Calculated properties

| Formula | Space group | Case | Method | Remark | Substitution energy E_sub [eV] |
|---|---|---|---|---|---|
| AlCuY | P31m | substitutional Pb on the Al site, 1 of 9 replaced | PBEsol | - | 0.31 |
| CCaCsFO₃ | P6̄2m | substitutional Ge on the C site (site 2 of 2), 1 of 6 replaced | BLYP | doubtful: it includes the strain energy of another functional's geometry | 1.93 |
| MnNaO₄ | P2₁/c | substitutional Cr on the Mn site, 1 of 4 replaced | r2SCAN | - | -0.50 |
| SrWO4 | C2/c | Lu substituting for Sr, 1 in 4 | LDA | doubtful: it includes the strain energy of another functional's geometry | 0.93 |
| alpha-C₂Y | - | substitutional P on the C site, 1 of 16 replaced | PET-MAD-S 1.6 (machine-learned potential) | - | 0.43 |
| Pt₃S₈V | P3̄m1 | substitutional Rh on the Pt site (site 1 of 2), 1 of 9 replaced | r2SCAN+rVV10 | doubtful: it includes the strain energy of another functional's geometry | -0.02 |
| NiAs-type PtSn | P63/mmc | Ag substituting for Sn, 1 in 16 | PBEsol | - | 1.41 |
| Ga₃N₂Y₇ | P2/m | substitutional Si on the Ga site (12-fold site), 1 of 6 replaced | r2SCAN+SOC | - | 0.20 |
| GeSi₉Sn₆ | Cm | substitutional B on the Si site (site 8 of 9), 1 of 27 replaced | r2SCAN | - | 1.27 |
| SrCaLa2In4 | R-3m | Ga substituting for In (14-fold site), 1 in 16 | r2SCAN+SOC | doubtful: it includes the strain energy of another functional's geometry | 0.18 |
| Ba₂CuSn₄Zn₃ | C222 | substitutional Al on the Sn site (site 1 of 3), 1 of 12 replaced | HSE06 | doubtful | 0.37 |
| Ti6Al2N | P-3m1 | Ge substituting for Al, 1 in 6 | PBEsol | - | -0.71 |
| Ni₂Si₂Zr | I4/mmm | substitutional Al on the Ni site, 1 of 10 replaced | HSE06 | doubtful: it includes the strain energy of another functional's geometry | 0.69 |
| As₂Ga₄InSb₃ | I4̄m2 | substitutional Sn on the Sb site (next to 4 Ga), 1 of 15 replaced | r2SCAN+D3(BJ) | - | 0.90 |
| cinnabar-type HgSe | P3221 | Mo substituting for Hg, 1 in 12 | optB88-vdW | doubtful: it includes the strain energy of another functional's geometry | 1.21 |
| Lu₄O₁₂Zr₃ | P1̄ | substitutional vanadium on the Zr site (site 2 of 2), 1 of 6 replaced | HSE06 | doubtful: it includes the strain energy of another functional's geometry | 3.55 |
| Cs₂MnSnTe₄ | P1̄ | substitutional Bi on the Mn site, 1 of 4 replaced | r2SCAN | - | 1.97 |
| wurtzite AlN | P63mc | Cl substituting for N, 1 in 36 | MACE-MPA-0 (machine-learned potential) | - | 3.10 |
| As₅Ga₄In₂Sb | Pm | substitutional Sn on the Ga site (site 1 of 4), 1 of 8 replaced | PET-OMat-S (machine-learned potential) | - | 0.59 |
| ZrPdAg | P4/nmm | Mo substituting for Zr, 1 in 8 | r2SCAN | - | 1.15 |
| B₂C₂Ca | I4/mcm | substitutional Y on the Ca site, 1 of 8 replaced | PET-OMat-S (machine-learned potential) | - | -0.90 |
| Al₃Ga₅N₅P₃ | P3m1 | substitutional Si on the Ga site (site 4 of 5), 1 of 15 replaced | PBEsol | - | 0.08 |
| chalcopyrite CuInTe₂ | - | substitutional Co on the Cu site, 1 of 8 replaced | r2SCAN | doubtful | 0.85 |
| Cu₂InRh | P4/mmm | substitutional Ge on the In site, 1 of 8 replaced | r2SCAN | - | 0.02 |
| HfO₈RuW₂ | Cmm2 | substitutional N on the O site (site 1 of 4), 1 of 16 replaced | AM05 | doubtful: it includes the strain energy of another functional's geometry | 2.41 |
| α-Bi | - | substitutional Ge, 1 of 32 replaced | PBEsol | doubtful | 0.56 |
| AlNi₄PPd | P4/mmm | substitutional Ge on the Al site, 1 of 4 replaced | HSE06 | - | 1.27 |
| TiOsRuSi | F-43m | Ga substituting for Si, 1 in 8 | r2SCAN | - | 0.79 |
| Al2B4N5As | R3 | Ge substituting for Al (site 2 of 2), 1 in 8 | PBEsol | - | 4.48 |
| Al₃Ga₃PSb₅ | Pmm2 | substitutional Te on the Sb site (site 4 of 5), 1 of 10 replaced | r2SCAN | doubtful | 0.40 |
| As₇Gd₂Ni₁₂ | P6̄ | substitutional Sc on the Gd site (18-fold site), 1 of 4 replaced | r2SCAN | - | 0.40 |
| GeSe₂ | I4̄2d | substitutional Pd on the Ge site, 1 of 16 replaced | r2SCAN+rVV10 | doubtful: it includes the strain energy of another functional's geometry | 2.09 |